Computed values

Within r2SCAN, amorphous iron-gallium-boron (66 at.% Fe, 8 at.% Ga and 26 at.% B) (remark: a learned potential made the glass) is found to have a mass density (ρ) of 7.262 g/cm³, a mean coordination number ⟨r⟩ of 11.9, a mean bond distance of 2.442 angstrom and a per-atom formation energy of -0.00982 eV per atom. Within r2SCAN with HSE06's shift, amorphous silicon-tellurium-selenium-sulfur (24 at.% Si, 45 at.% Te, 8 at.% Se and 23 at.% S) (remark: a learned potential made the glass; this method failed a lab check: Tauc gap, between like materials) is found to have a calculated band gap energy by the Tauc method of 1.14 eV. Within r2SCAN+rVV10, amorphous Si65Zn35 oxide (remark: a learned potential made the glass) is found to have a mass density (ρ) of 3.028 g/cm³, an elastic modulus of 63.6 GPa, an average cation coordination number of 3.98, a mean bond distance of 1.743 angstrom and a per-atom formation energy of -2.59 eV per atom. amorphous B56Si44 oxide was studied in r2SCAN+rVV10 (remark: a learned potential made the glass), where its mass density (ρ) equals 2.061 g/cm³, its elastic modulus equals 39.8 GPa, its average cation coordination number equals 3.44, its mean bond distance equals 1.495 angstrom and its per-atom formation energy equals -2.73 eV per atom. Within r2SCAN with HSE06's shift, amorphous Sn39Ga23In21Mg17 oxide (remark: a learned potential made the glass) is found to have an index of refraction at 633 nm of 1.994. Within r2SCAN, amorphous Ta54Nb36Si10 oxide (remark: a learned potential made the glass) is found to have a low-frequency dielectric constant of 17.2. amorphous Si16.4Al14.1Ca7.6O61.8 was studied in r2SCAN (remark: a learned potential made the glass), where its low-frequency dielectric constant equals 7.51. Within r2SCAN, amorphous B64Si36 oxynitride with 47% N (remark: a learned potential made the glass) is found to have a low-frequency dielectric constant of 4.53. Within r2SCAN, amorphous germanium-antimony-selenium (9 at.% Ge, 16 at.% Sb and 75 at.% Se) (remark: a learned potential made the glass) is found to have a low-frequency dielectric constant of 15.3. Within r2SCAN, amorphous Mg-doped La2O3 (10 cation % Mg) (remark: a learned potential made the glass) is found to have a low-frequency dielectric constant of 26.3. amorphous IGTO (In:Ga:Sn = 58:30:12) was studied in r2SCAN with HSE06's shift (remark: a learned potential made the glass), where its index of refraction at 633 nm equals 2.064. Within r2SCAN+D3, amorphous antimony-tellurium-selenium (23 at.% Sb, 40 at.% Te and 37 at.% Se) (remark: a learned potential made the glass) is found to have a ΔE_form of -0.0406 eV per atom. Within a learned potential, amorphous Mg-doped SiO2 (22 cation % Mg) is found to have a mass density (ρ) of 2.306 g/cm³, an atomic density of 69.26 atoms/nm³ and an average cation coordination number of 4.106. Within r2SCAN, amorphous Zr23.1Ba15.4O61.5 (remark: a learned potential made the glass) is found to have a low-frequency dielectric constant of 18.7. amorphous Si24.1Sr14.8O57.5N3.7 was studied in r2SCAN (remark: a learned potential made the glass), where its low-frequency dielectric constant equals 7.68. Within r2SCAN with HSE06's shift, amorphous La20.3Hf12.9Al9.9O28.4N28.4 (remark: a learned potential made the glass) is found to have a calculated band gap energy by the Tauc method of 3.24 eV and an index of refraction at 633 nm of 2.306. Within r2SCAN, amorphous In/Ga/Zn-doped SnO2 (12 cation % In, 6 cation % Ga and 6 cation % Zn) (remark: a learned potential made the glass) is found to have a low-frequency dielectric constant of 15.5. amorphous Al34.6Si8.7O31.8N25 was studied in r2SCAN (remark: a learned potential made the glass), where its low-frequency dielectric constant equals 9.69. amorphous nickel-aluminum-tungsten (46 at.% Ni, 29 at.% Al and 25 at.% W) was studied in r2SCAN (remark: a learned potential made the glass), where its mass density (ρ) equals 10.35 g/cm³, its mean coordination number ⟨r⟩ equals 12.4, its mean bond distance equals 2.636 angstrom and its per-atom formation energy equals -0.140 eV per atom. Within r2SCAN with HSE06's shift, amorphous (Hf0.17Te0.83)O2 (remark: a learned potential made the glass) is found to have a calculated band gap energy by the Tauc method of 3.65 eV and an index of refraction at 633 nm of 2.154. amorphous InSb2Se7 was studied in r2SCAN+rVV10 (remark: a learned potential made the glass), where its mass density (ρ) equals 5.058 g/cm³, its elastic modulus equals 20.6 GPa, its mean bond distance equals 2.625 angstrom and its per-atom formation energy equals -0.205 eV per atom. Within r2SCAN with HSE06's shift, amorphous Si26.3Na14.1O59.6 (remark: a learned potential made the glass) is found to have a calculated band gap energy by the Tauc method of 5.82 eV and an index of refraction at 633 nm of 1.490. amorphous tungsten-niobium (63 at.% W and 37 at.% Nb) was studied in r2SCAN (remark: a learned potential made the glass), where its mass density (ρ) equals 14.46 g/cm³, its mean coordination number ⟨r⟩ equals 12.9, its mean bond distance equals 2.940 angstrom and its per-atom formation energy equals 0.314 eV per atom. Within r2SCAN+rVV10, amorphous Si41Zr24Al18La17 oxide (remark: a learned potential made the glass) is found to have a mass density (ρ) of 3.940 g/cm³, an elastic modulus of 88.2 GPa, an average cation coordination number of 5.03, a mean bond distance of 2.001 angstrom and a per-atom formation energy of -3.31 eV per atom. Within r2SCAN, amorphous In17.7Zn12.1Hf8.1Sn2.4O59.7 (remark: a learned potential made the glass) is found to have a low-frequency dielectric constant of 15.5. amorphous Sn26.9Mg6.1Ga2.9O64.2 was studied in r2SCAN with HSE06's shift (remark: a learned potential made the glass), where its index of refraction at 633 nm equals 2.010. Within r2SCAN, amorphous Hf13La9.2Si7.5Ta4.4O65.9 (remark: a learned potential made the glass) is found to have a low-frequency dielectric constant of 16.3. Within r2SCAN+rVV10, amorphous Ga27.1Zn7.7Zr5.7O59.6 (remark: a learned potential made the glass) is found to have a mass density (ρ) of 5.209 g/cm³, an elastic modulus of 104 GPa, an average cation coordination number of 4.74, a mean bond distance of 1.949 angstrom and a per-atom formation energy of -2.20 eV per atom. amorphous In27.2Si8.4Ga2.7O61.7 was studied in r2SCAN with HSE06's shift (remark: a learned potential made the glass), where its index of refraction at 633 nm equals 1.946. Within r2SCAN+rVV10, amorphous In53Sn47 oxide (remark: a learned potential made the glass) is found to have a mass density (ρ) of 6.711 g/cm³, an elastic modulus of 114 GPa, an average cation coordination number of 5.77, a mean bond distance of 2.117 angstrom and a per-atom formation energy of -1.77 eV per atom. Within r2SCAN with HSE06's shift, amorphous Si0.789N0.211:H (29 at.% H, 2.368 g/cm3) (remark: a learned potential made the glass; this method failed a lab check: refractive index) is found to have an index of refraction at 633 nm of 3.431. amorphous arsenic-antimony-tellurium-selenium (12 at.% As, 19 at.% Sb, 38 at.% Te and 31 at.% Se) was studied in r2SCAN with HSE06's shift (remark: a learned potential made the glass), where its index of refraction at 1550 nm equals 4.041.